First-principles data

orthorhombic VCaO<sub>3</sub>
functional: HSE06
volume: 10.5 Å³ per atom